compound  symmetry  system  theory  volume change [%]
CuPS3  P42/mnm  at 4 GPa  r2SCAN  -10.66